Calculated properties

r²SCAN-D4//ωB97X-D3(BJ) run on gas-phase dissociative electron attachment e⁻ + Zn(CH2Ph)Cl → Zn(CH2Ph)⁻ + Cl (remark: not checked against measurements) finished: thermochemical threshold energy at 0 K = 3.21 eV
B2GP-PLYP-D3(BJ)//ωB97X-D3(BJ) run on the gas-phase dissociative ionization e⁻ + FeMe → Fe + CH3⁺ + 2 e⁻ (remark: not checked against measurements; spin-contaminated) finished: thermochemical threshold energy at 0 K = 11.23 eV
PBE0-D3(BJ)//ωB97X-D3(BJ) run on gas-phase DEA channel SnH2(py) + e⁻ → SnH2⁻ + py, py: pyridine (remark: not checked against measurements) finished: thermochemical threshold energy at 0 K = -0.28 eV
ωB97M-V//ωB97X-D3(BJ) run on the gas-phase dissociative ionization e⁻ + C6F12O → i-C3F7⁺ + CF3CF2CO + 2 e⁻, parent molecule: perfluoro(2-methyl-3-pentanone) finished: thermochemical threshold energy at 0 K = 13.18 eV
B2GP-PLYP-D3(BJ)//ωB97X-D3(BJ) run on the gas-phase ion-pair formation e⁻ + FCN → CN⁺ + F⁻ + e⁻, parent molecule: cyanogen fluoride (remark: not checked against measurements) finished: thermochemical threshold energy at 0 K = 16.00 eV
PBE0-D3(BJ)//ωB97X-D3(BJ) run on gas-phase dissociative ionization e⁻ + SnF4(NMe3) → SnF3(NMe3) + F⁺ + 2 e⁻ (remark: not checked against measurements) finished: thermochemical threshold energy at 0 K = 22.07 eV
ωB97M-V//ωB97X-D3(BJ) run on gas-phase dissociative electron attachment e⁻ + Nb(NtBu)Cl3 → Nb(NtBu)Cl2 + Cl⁻ (remark: not checked against measurements) finished: thermochemical threshold energy at 0 K = 0.93 eV
r²SCAN-D4//ωB97X-D3(BJ) run on gas-phase dissociative ionization e⁻ + SnMe3(O2CH) → SnMe3⁺ + O2CH + 2 e⁻ (remark: not checked against measurements) finished: thermochemical threshold energy at 0 K = 10.33 eV
CCSD(T)//ωB97X-D3(BJ) run on gas-phase dissociative ionization e⁻ + ZnH(OEt) → Zn(OEt) + H⁺ + 2 e⁻ (remark: not checked against measurements) finished: thermochemical threshold energy at 0 K = 17.07 eV
ωB97M-V//ωB97X-D3(BJ) run on gas-phase dissociative electron attachment e⁻ + SiHMeCl2 → SiHCl2⁻ + CH3 (remark: not checked against measurements) finished: thermochemical threshold energy at 0 K = 1.59 eV
CCSD(T)//ωB97X-D3(BJ) run on gas-phase ion-pair formation e⁻ + RhMe3 → RhMe2⁺ + CH3⁻ + e⁻ (remark: not checked against measurements; a ground state's spin is unsure) finished: thermochemical threshold energy at 0 K = 10.49 eV
B2GP-PLYP-D3(BJ)//ωB97X-D3(BJ) run on dissociation of an isolated TaOI molecule into TaI and O⁻ upon capture of a free electron (remark: not checked against measurements; a ground state's spin is unsure) finished: thermochemical threshold energy at 0 K = 7.19 eV